r²SCAN gives an O atom (bonded to 1 In, 1 Ga and 2 Zn; to 2 In, 1 Ga and 1 Zn without the defect; 3.15 Å from the defect) at interstitial H (charge -1; as a hydroxyl; nearest metals Zn at 2.4 Å, Zn at 2.5 Å, Ga at 2.9 Å, Ga at 3.2 Å and In at 3.3 Å) in amorphous In-Ga-Zn oxide (In:Ga:Zn = 3:1:2) (remark: such values missed their lab check; a learned potential made the glass; it may ionize in a larger cell; metals trap two of the electrons, and in HSE06 such forms are almost never as stable as charge +1; includes a lasting rearrangement of the glass) a ¹⁷O quadrupole coupling constant (C_Q) of -3.30 MHz and an electric field gradient asymmetry parameter of 0.45.

RPBE predicts that Zn at the Σ9 symmetric tilt grain boundary with [1-10] tilt axis and (221) habit plane in fcc Rh (one solute atom per 0.87 nm²) (remark: only its sign in r2SCAN was checked against measurements) has a solute-induced change in the work of separation per solute atom in the Rice-Wang model, solute staying where cleavage leaves it (negative = embrittling) of -0.36 eV.

HSE06 predicts that Ce incorporated on the Ga sublattice in Al7 Ga1 N8 (Cm) (an ordered alloy) (remark: less sure for a partly filled d or f shell; the host's gap may be too narrow; not checked against measurements) has a (+/0) donor level above the valence band of 2.52 eV and a (+/0) donor level below the conduction band of 2.71 eV.

LC-ωPBE-D3(BJ)/SMD//B3LYP-D4 gives Si–Si bond cleavage in SiF3-Si(GeH3)3 (SiGe cluster model) by H2O in aqueous solution (3 further explicit waters, in pure water, associative path) (remark: this method missed its lab check; the change with temperature is unreliable) a base-10 logarithm of the per-bond Eyring rate (s⁻¹) in neat water at 80 °C of -2.8 and a base-10 logarithm of the per-bond Eyring rate (s⁻¹) in neat water at 160 °C of -1.6.

PBE0-D3(BJ)/SMD//B3LYP-D4 with 12 explicit outer waters gives the formation of neutral [Mg(C5H7O2)(OH)(H2O)3] and H⁺ from the [Mg(C5H7O2)(H2O)4]⁺ cation in water (ligand, in any protonation state: acetylacetonate) (remark: the same calculation in ωB97M-V/SMD missed its lab check; the method's mean absolute error on like measurements is 2.2 log units) an acidity constant pK_a at 25 °C of 8.2.

HSE06 on r²SCAN+rVV10 geometries predicts that antipolar orthorhombic (Pbca) HfO2 with Sc on 6.25% of the cation sites and H on 3.12% of the anion sites (stress-free, one quasi-random Hf30Sc2O62H2 cell) (remark: not checked against measurements) has a theoretical energy band gap (counting any defect levels) of 5.8 eV.

LC-ωPBE-D3(BJ)/SMD//B3LYP-D4 gives aqueous Si–O bond cleavage by H2O, assisted by NH3, in the low-k organosilicate model cluster Si(CH3)2(OH)-OSiH3 (3 further explicit waters, etchant at 1 mol/L, associative path) (remark: this method missed its lab check) a relative Gibbs energy of the pre-reactive complex (25 °C, separated reactants as zero) of 23.9 kJ mol⁻¹, a Gibbs free energy of the intermediate (adduct) relative to the separated reactants at 25 °C of 80.7 kJ mol⁻¹, a relative free energy of TS2 at 25 °C (Si-O cleavage, separated reactants taken as zero) of 84.2 kJ mol⁻¹ and a ΔG of the product complex vs. separated reactants (25 °C) of 28.7 kJ mol⁻¹.

r²SCAN predicts that Pt on Ir's site in amorphous Ir45Ta55 (mean over sites) (remark: not checked against measurements; a learned potential made the glass; only 2 sites gave a value) has a site-substitution energy against elemental bulk Pt and Ir of -0.05 eV.